Calculated properties

transition-state theory on ωB97M-V//r2SCAN+rVV10 run on amorphous SiO2 with 4.1 OH/nm², MoO2Cl2 adsorbed on a full inhibitor layer of HCOOH (bound by HCOOH + OH* → CHO2* + H2O; 4.1 per nm²), less one molecule per cell,, supercell area of 1.45 nm² (remark: not checked against measurements; one patch of a glass that a learned potential made; the slab has a lower form; with estimated vibrations) finished: Arrhenius Ea for molecular desorption at 400 °C = 1.05 eV, log10 of the molecular desorption rate constant in s⁻¹ at 250 °C = 7.8, log10 of the molecular desorption rate constant in s⁻¹ at 400 °C = 10.1, log10 of the molecular desorption rate constant in s⁻¹ at 550 °C = 11.5